## one H2 molecule on free-standing monolayer 1H-MoS2 with O in place of one S of the upper face, in its physisorption well on the upper side
r2SCAN+rVV10 results
height of its centre of mass above the sheet's mid-plane: 3.89 Å
in-plane radial distance r of the center of mass from the defect center: 0.06 angstrom
acute angle between the molecule's axis and the sheet's normal: 5 degrees
atoms-in-molecules (AIM) net charge of the molecule: 0.00 e
closest H(molecule)···O(sheet) contact: 2.43 angstrom
H-H bond length in the molecule: 0.745 Å

## one CO molecule on free-standing monolayer h-BN with a ten-atom hole (two fused rings) whose 8 rim atoms each carry one H, the relaxed defect's two sides differ, and one is called the upper, in its physisorption well on the upper side
r2SCAN+rVV10 results
height of its centre of mass above the sheet's mid-plane: 2.34 Å
in-plane radial distance r of the center of mass from the defect center: 0.57 angstrom
angle between the line from the molecule's O to its C and the normal that points away from the sheet: 158 degrees
atoms-in-molecules (AIM) net charge of the molecule: -0.01 e
closest C(molecule)···H(sheet) contact: 2.68 angstrom
closest C(molecule)···N(sheet) contact: 3.30 angstrom